Calculated properties

HSE06 on r2SCAN geometries gives one additional Li atom in normal-density a-SiO₂ (bond-switching model) (Fermi energy at midgap) (remark: not checked against measurements; the glass is a bond-switching model) a most stable charge state of 1 e. r²SCAN gives the antiphase boundary on (110) in CdTe [F-43m] (after sliding sideways from the ideal structure, under 3% compressive strain along the plane's normal, counting the work against that constant stress, repeated every 30 Å) (remark: not checked against measurements) a calculated band gap narrowing of 0.562 eV, a valence band edge relative to the perfect crystal's of 0.423 eV and a conduction band edge relative to the perfect crystal's of -0.139 eV. PBEsol ΔSCF on r2SCAN+rVV10 geometries gives an F atom (in C4F5; bonded to C, and to Ru of the surface) of reacted hexafluorobutadiene (split into F (on Ru) and C4F5 (on O and Ru)) on Ru(0001), with a quarter layer of O in hcp hollows (2×2) (coverage 0.99 per nm²) (remark: its lab check passed, but had no case like this; other products may be lower) a core-level F 1s binding energy (from the Fermi level, calibrated to one measured line) of 685.44 eV. transition-state theory on r2SCAN+rVV10 gives the reaction P=O + HF → P(F)-OH of one molecule with one P=O bond in phosphorus-doped oxide (PSG) with 1 P per 8 Si (Si₃₂P₄O₇₄ cell) (at one 1.46 Å bond picked as typical, with the attacked P bonded to 4 O, and the double bond's O to 1 P) (remark: not checked against measurements; the glass is a bond-switching model; no tunnelling or back reaction) a log10 of the prefactor in s⁻¹ (including the zero-point term, 25 °C) of 12.4, a log10 of the rate constant in s⁻¹ (once the molecule is beside the bond, 400 °C) of 3.6, a log10 of the rate per bond in s⁻¹ (in equilibrium with the gas at 1 bar, 400 °C) of 1.1, a log10 of the prefactor in s⁻¹ (including the zero-point term, 400 °C) of 12.2, a log10 of the rate constant in s⁻¹ (once the molecule is beside the bond, 900 °C) of 7.2 and a log10 of the rate per bond in s⁻¹ (in equilibrium with the gas at 1 bar, 900 °C) of 3.0. HSE gives a vacancy of Al in alpha-Al2O3 [R-3c] (net spin 3 μB at charge 0 and 2 μB at charge -1) (remark: the spin is unsure) a mass-weighted displacement ΔQ between the charge states (0/-1) of 1.50 amu^½ Å and a largest displacement of an atom between the charge states (0/-1) of 0.15 Å. GGA-PBEsol gives C diffusion in bulk bcc Nb (remark: the same calculation in r2SCAN missed its lab check) an energy of the substitutional C above the most stable state of C there of 2.82 eV and an energy of the interstitial C above the most stable state of C there of 0.00 eV. BEEF-vdW on rescaled rev-vdW-DF2 geometries gives I in place of one N atom 4.8 Å below the N-terminated ε-TaN(10-11) surface (remark: the same calculation in rev-vdW-DF2 missed its lab check on pure metals) a substitution energy (I taken from gaseous HI minus ½ H2, N returned to gaseous NH3 minus 3/2 H2) of 10.51 eV. r2SCAN+rVV10 with PBEsol's Born charges and ε∞ predicts that tetragonal GeO₂ [#141] (remark: this method missed its lab check) has a static dielectric constant (at 0 K) of 11. HSE predicts that AlN (wurtzite), Be content 25% and Ge content 25% of cation sites (zero pressure, one Al₂₄Be₁₂Ge₁₂N₄₈ SQS) has a longitudinal sound speed along c at open circuit of 10.10 km/s. HSE predicts that Ti replacing Hf in monoclinic ordered Hf₀.₅Zr₀.₅O₂ [#7] (polar orthorhombic phase, Hf and Zr in alternate (001) planes, charge +1, spin 1/2, about C1 symmetry, nucleus: Ti with 7 O at 1.89 to 2.30 Å, part of the defect, 2.14 Å from the atom with the most spin) (remark: not checked against measurements; a lower, rearranged state exists) has a quadrupole coupling eQVzz/h of ⁴⁷Ti of 32.8 MHz and a field-gradient asymmetry η of 0.70. PBEsol ΔSCF on r2SCAN geometries gives a defect pair of a C substitutional and F at an interstitial site in c-Si (charge -1, atom: Si with 1 F at 1.89 Å, 1 C at 2.07 Å and 3 Si at 2.42 to 2.46 Å, 1.9 Å from the defect) (remark: such values missed their lab check; one k-point can split like atoms by about 0.3 eV; the frozen core may make Si's shifts 10 to 20% too large) a core-level Si 2p binding-energy shift (relative to the perfect crystal) of 0.56 eV. ωB97X-D3(BJ) gives gaseous CrI3 (name: chromium triiodide) a zero-point energy of 0.060 eV. r2SCAN+rVV10 gives wz-GaN with a cation-site B concentration of 4.17% (fully relaxed, single Ga₄₆B₂N₄₈ SQS, single domain) (remark: this method missed its lab check) a piezoelectric constant d33 of 2.4 pm/V, a piezoelectric constant d31 of -1.3 pm/V, a piezoelectric constant d15 of -2.8 pm/V and a piezoelectric constant d33,f of a clamped film (along c) of 1.78 pm/V. PBEsol + Boltzmann transport with a constant mean free path predicts that tetragonal BaPtGe₃ [#107] (geometry optimized at the r²SCAN level) (remark: the same calculation in r2SCAN missed its lab check) has an apparent carrier density from the size of the mean Hall coefficient at 295 K of 4.03 ×10²² cm⁻³ and a Hall mobility at 295 K per nm of mean free path of 0.857 cm²/(V s). HSE predicts that near-interface O vacancy in Al₂O₃/GaN(0001) (0.8 Å into the amorphous Al2O3 from interface 1, the Ga face, (0001), of GaN against Al2O3, total charge 0, reaction: the O vacancy + H2 → 2 H on its cations) (remark: one path at one site in one model; not checked against measurements) has an energy of the initial state relative to the neutral site alone and H2 in the gas of 0.82 eV, an energy of the transition state relative to the neutral site alone and H2 in the gas of 2.07 eV and an energy of the final state relative to the neutral site alone and H2 in the gas of -0.09 eV. PBEsol on r2SCAN+rVV10 geometries predicts that indium substituting for aluminum at the 180-degree domain wall on (101̄0) in wurtzite AlN (IDB* zigzag inversion boundary, net charge 0 on the defect, defect density on the wall 1 per 185 Å²) (remark: not checked against measurements) has a binding energy to the wall (positive if they attract) of 0.006 eV and a size of its energy difference between the two domains of 0.000 eV. harmonic transition-state theory on rev-vdW-DF2 predicts that the reaction Ru(cyclo[C(CHCH3)CHCHCHCH])(EtCp)* → Ru(EtCp)* + cyclo[C(CHCH3)CHCHCHCH]* on Ru/Si-terminated CsCl-type RuSi(110) (remark: this method missed its lab check on barriers) has a log10 of the forward rate constant in s⁻¹ (200 °C) of 10.8, a log10 of the forward rate constant in s⁻¹ (300 °C) of 11.2, a log10 of the forward rate constant in s⁻¹ (400 °C) of 11.5 and a log10 of the backward rate constant in s⁻¹ (300 °C, per site at unit coverages) of 3.3. r2SCAN+rVV10 gives Y-doped m-ZrO₂ (P21/c), 12.5 cat% Y, with 3.12% compensating O vacancies (coherent with the (111) plane of the polar phase at +2% biaxial strain, in its own most stable orientation, one SQS supercell (Zr₂₈Y₄O₆₂)) a mean Bader charge of Y of 2.24 e, a mean Bader charge of Zr of 2.67 e and a mean Bader charge of O of -1.35 e. LAK on r2SCAN geometries predicts that an In atom (bonded to 5 O at 2.04 to 2.25 Å) in a-InGaZnO₄ obtained at a quenching rate of 270 K ps⁻¹ (quenched structure 6, no defects) (remark: such values missed their lab check, which had only other elements; a learned potential made the glass) has a quadrupole coupling C_Q of ¹¹⁵In of 210 MHz. PBEsol ΔSCF on r2SCAN+rVV10 geometries gives a C atom (bonded to H, O and 2 C) of intact adsorbed iPrOH on uncovered (0001) face of cobalt (coverage = 1.19/nm2) a core-level C 1s binding energy (from the Fermi level, calibrated to one measured line) of 286.31 eV. r2SCAN+rVV10 gives the reaction Hf(NMe2)4 → Hf(NMe2)3* + NMe2* (dissociative adsorption) on bare β-Si3N4(0001) (1.50 nm² cell) (remark: the saddle may be that of another motion) a Hf-N distance at the transition state (a bond that the reaction forms) of 2.13 Å, a N-Si distance at the transition state (a bond that the reaction forms) of 1.76 Å, a Hf-N distance at the transition state (a bond that the reaction breaks) of 2.75 Å and a lower bound on the transition state's imaginary frequency of 33 cm-1. RPBE//rev-vdW-DF2 predicts that surface decomposition of SiCl₃CH₃* to SiCl₂CH₃* + Cl* on the Si termination of TiSi₂(111) in the C54 phase (remark: not checked against measurements) has a reaction energy (each species adsorbed separately) of 0.07 eV. r²SCAN gives an O atom (bonded to 4 In; 2.78 Å from the defect) at an O vacancy holding one H (charge +1; as H on metal; the missing O was bonded to 3 In; nearest metals In at 1.9 Å, In at 2.0 Å, In at 2.9 Å, In at 3.6 Å and In at 3.7 Å) in amorphous-phase In₂O₃ (remark: such values missed their lab check; a learned potential made the glass) a quadrupole coupling C_Q of ¹⁷O of 2.79 MHz and a field-gradient asymmetry η of 0.85. r2SCAN+rVV10 gives a parallel-plate capacitor of wurtzite-type Al₀.₆₇Sc₀.₃₃N(0001) with both Al(111) plates grounded (8 cation planes thick, ordered alloy with zigzag chains of the rarer cation, fcc Al strained to fit the film, abrupt single-domain model, with 1 N removed and 1 O added for each outermost cation at its top interface) (remark: not checked against measurements; an electrode reconstructed; carriers spilled into the film in r2SCAN+rVV10, so barriers and fields reflect a pinned band edge, not the interface) a difference between the polarities in the two interfaces' mean electron barrier (polarized up minus down) of -0.77 eV and a voltage on the top electrode that makes both polarities equally stable (to first order) of -0.19 V. PBE0-D3(BJ)//ωB97X-D3(BJ) predicts that the gas-phase oxygen transfer MoCp2 + N2O → MoOCp2 + N2 (remark: the same calculation in ωB97M-V missed its lab check on activation energies; spin-contaminated) has an activation enthalpy at 298 K (from separated reactants, singlet path) of -29.6 kJ/mol. a collision-limit estimate on ωB97M-V//PBE0-D3(BJ) gives the gas-phase reaction InMe2 → InMe + Me (remark: not checked against measurements) a log10 of an upper bound on the high-pressure rate constant in s⁻¹ (200 °C) of 3.8, a log10 of an upper bound on the high-pressure rate constant in s⁻¹ (300 °C) of 6.0 and a log10 of an upper bound on the high-pressure rate constant in s⁻¹ (400 °C) of 7.6. RPBE//rev-vdW-DF2 gives ZnCl adsorbed on Rh(111) precovered with 11.9 Zn per nm² (1.01 nm² cell) (remark: the same calculation in rev-vdW-DF2 missed its lab check on clean surfaces; the surface itself rearranges) a formation energy (against Zn(s), HCl(g) and H2(g)) of -1.95 eV and a change in adsorption energy from the clean surface (positive if weaker) of -0.42 eV. HSE predicts that wz-Al₀.₇₅Sc₀.₂₅N with a cation-site Gd concentration of 2.08% (fully relaxed, single Al₃₅Sc₁₂GdN₄₈ SQS, single domain) (remark: not checked against measurements) has a piezoelectric constant e33 of 2.23 C/m², a piezoelectric constant e31 of -0.70 C/m², a piezoelectric constant e15 of -0.29 C/m² and a piezoelectric constant e31,f of a clamped film of -1.86 C/m². GGA-PBEsol gives wurtzite AlN with Lu on 25% of the cation sites (stress-free, one quasi-random Al36Lu12N48 cell) (remark: not checked against measurements) a lattice constant a of 3.265 Å and a lattice constant c of 5.074 Å. r²SCAN predicts that a Ga atom (bonded to 5 O; 3.44 Å from the defect) at an O vacancy (charge +2; the missing O was bonded to 3 In and 1 Zn; nearest metals Zn at 2.1 Å, In at 2.2 Å, In at 2.3 Å, In at 2.3 Å and Ga at 3.4 Å) in amorphous mixed oxide of indium, gallium and zinc in the atomic proportions 10:1:1 (remark: not checked against measurements; a learned potential made the glass; without the cell's charged background, about 0.2 eV higher per unit of positive charge; with the core hole its sign may differ) has an initial-state Ga 1s binding-energy shift (relative to its element's mean in the defect-free film) of 0.35 eV and an initial-state Ga 1s binding-energy shift (relative to the same atom without the defect) of 0.30 eV. HSE gives Sn replacing Si in tetragonal ordered Ge₀.₂₅Si₀.₇₅ [#115] (at the 2g position of the ordered alloy, a site surrounded by 2 Si and 2 Ge atoms at 2.38 Å on average, with chemical potentials set to their elemental values) (remark: not checked against measurements) a formation energy with Fermi level in mid gap of 0.49 eV, a most stable charge with Fermi level in mid gap of 0.00 e and a formation energy with Fermi level at valence band top (charge 0) of 0.49 eV. r2SCAN ΔSCF on r2SCAN+rVV10 geometries gives a surface O atom (bonded to 2 Si, and to Hf of the adsorbate; 2.3 Å below the adsorbate-free surface's top heavy atom) beside intact adsorbed Hf(OMe)4 on amorphous SiO₂ bearing 4.1 OH groups per square nanometer (coverage = 0.69/nm2) (remark: its lab check passed, but had no case like this; one small patch, and a learned potential made the glass; the surface is metastable, as it has a lower form) a core-level O 1s binding energy (from the vacuum level of the adsorbate-free surface, calibrated to one measured line) of 538.30 eV, a core-level O 1s binding-energy shift (relative to the substrate's own line) of 0.10 eV, an initial-state part of the O 1s shift (relative to the substrate's own line) of 0.44 eV and a final-state (screening) part of the O 1s shift (relative to the substrate's own line) of -0.34 eV.